Zr3HfO8 (space group P4/mmm)
functional: DFT (r2SCAN)
conduction-band effective mass: 0.91 mₑ